Calculated properties

GGA-PBEsol run on orthorhombic Ti3S [Cmcm, no. 63] finished: energy of formation = -0.95 eV/atom
WC run on rhombohedral Sc2TaNbN4 [R3m, no. 160], 1 + 1 superlattice (remark: doubtful: it includes the strain energy of another functional's geometry) finished: energy of formation = -1.97 eV/atom
HSE run on orthorhombic CoPdGe2 [Pmc2_1, no. 26], 1 + 1 superlattice (remark: doubtful: it includes the strain energy of another functional's geometry) finished: energy of formation = -0.28 eV/atom
AM05 run on monoclinic SrLiSbTe3 [P2_1/m, no. 11] (remark: doubtful) finished: hole mass (harmonic mean over directions) = 0.589 m_e
r²SCAN run on NbNi [P4/mmm] finished: energy of formation = -0.13 eV/atom; vs measured: NbNi (phase not stated): formation enthalpy = -45.2 kJ/mol
MS0 run on tetragonal TiTaCu [P4/nmm, no. 129] finished: density of states within about 0.4 eV of the Fermi level = 0.874 states/eV per atom
LAK run on rhombohedral diindium sulfide (In2S) [R-3m, no. 166] (remark: doubtful: it includes the strain energy of another functional's geometry) finished: energy of formation = -0.42 eV/atom
r²SCAN run on orthorhombic YPtGe2 [Cmcm, no. 63] finished: energy of formation = -0.89 eV/atom
PET-OMat-S (machine-learned potential) run on MoWCr2Ni2 [Imm2], 1 + 1 superlattice finished: shear modulus (Hill average) = 100.7 GPa, Young's modulus (Hill average) = 265.2 GPa, highest zone-centre vibration of the computed cell = 396.2 cm⁻¹, Poisson's ratio (Hill average) = 0.317, longitudinal speed of sound in a polycrystal = 5.846 km/s, transverse speed of sound in a polycrystal = 3.025 km/s
GGA-PBEsol run on orthorhombic KAgBr2 [Pmmm, no. 47], 3 + 3 superlattice finished: mean electronic relative permittivity = 3.953, long-wavelength refractive index (mean over directions) = 1.988
HSE run on cubic NbIrSi [F-43m, no. 216] finished: shear modulus (Hill average) = 99.05 GPa, Young's modulus (Hill average) = 259.6 GPa, elastic constant C11 = 329.6 GPa, elastic constant C12 = 177.6 GPa, elastic constant C44 = 118.3 GPa, Poisson's ratio (Hill average) = 0.310
HSEsol run on orthorhombic ZrPtSi2 [Cmcm, no. 63] finished: volume = 16.0 Å³/atom
r²SCAN run on monoclinic PdCuTe4 [P2/m, no. 10] finished: density of states within about 0.4 eV of the Fermi level = 0.501 states/eV per atom
MACE-MPA-0 (machine-learned potential) run on orthorhombic Ru6Al5Ge [Cmmm, no. 65] finished: shear modulus (Hill average) = 124.2 GPa, Young's modulus (Hill average) = 309.3 GPa, highest zone-centre vibration of the computed cell = 327.9 cm⁻¹, Poisson's ratio (Hill average) = 0.245, longitudinal speed of sound in a polycrystal = 6.678 km/s, transverse speed of sound in a polycrystal = 3.882 km/s
r²SCAN run on CdSiN2 [I-42d] finished: mean electron mass = 0.32 m_e
r²SCAN run on orthorhombic YRuPd [Imma, no. 74] finished: density of states within about 0.4 eV of the Fermi level = 0.642 states/eV per atom
r²SCAN run on monoclinic LiMgIr4Sn4 [P2_1/m, no. 11], 2 + 2 superlattice finished: volume = 18.5 Å³/atom
HSE run on tetragonal LaRuIrAsSi [P4mm, no. 99], 2 + 2 superlattice (remark: doubtful: it includes the strain energy of another functional's geometry) finished: energy of formation = -1.05 eV/atom
revM11 run on trigonal NaLiSc2S4 [P3m1, no. 156], 3 + 3 superlattice finished: median energy of the optical transitions = 12.73 eV
GGA-PBEsol run on monoclinic CsGdSeS [P2/c, no. 13], 2 + 2 superlattice finished: transverse speed of sound in a polycrystal = 2.068 km/s, elastic Debye temperature = 219.5 K
HSE06+D3(BJ) run on InSb2Te4, two-dimensional (2D) nanosheet (remark: doubtful) finished: density of states within about 0.2 eV of the Fermi level = 0.426 states/eV per atom
GGA-PBEsol run on orthorhombic PtPdNiAl [Pmmm, no. 47] finished: volume = 13.3 Å³/atom
r²SCAN run on trigonal Pb2H2O2ClBr [P3m1, no. 156] finished: hole mass (harmonic mean over directions) = 1.775 m_e, median energy of the optical transitions = 6.473 eV
r²SCAN run on orthorhombic WIrCo2 [Amm2, no. 38] finished: lattice constant a = 4.225 Å, lattice constant b = 5.298 Å, lattice constant c = 9.099 Å, density = 16.11 g/cm³, mean distance to the nearest neighbour = 2.571 Å, mean distance from W to its 12 nearest neighbours = 2.626 Å
TM run on GeInBiSe [P3m1] finished: hole mass (harmonic mean over directions) = 0.230 m_e
r²SCAN run on SrCaNi2Sn2Ge4 [Aem2], 2 + 2 superlattice finished: mean distance from Ca to its 17 nearest neighbours = 3.401 Å
r²SCAN run on tetragonal Ti8VMo [P4/n, no. 85], 2 + 2 superlattice finished: volume = 16.7 Å³/atom
LDA run on tetragonal MnFe3 [P4/mmm, no. 123] finished: net moment = 1.73 μB/atom
GGA-PBEsol run on orthorhombic MnFeCo [Cmme, no. 67], 2 + 2 superlattice finished: net moment = 1.73 μB/atom
LDA (VWN) run on orthorhombic Pt2CuAl3 [Cmmm, no. 65] finished: density of states within about 0.4 eV of the Fermi level = 0.237 states/eV per atom
BEEF-vdW run on monoclinic YLuTa2S8 [P2/m, no. 10], 1 + 1 superlattice finished: hole mass (harmonic mean over directions) = 0.352 m_e
GGA-PBEsol run on Lu2NAs [R-3m] finished: energy of formation = -1.50 eV/atom